Calculated properties

Q: What does r²SCAN give for intermetallic PdHg [No. 198]?
A: The ΔE<sub>f</sub> is -0.1 eV per atom.
When PdHg (P4/mmm) is measured, the formation enthalpy is -11.3 kcal/mol.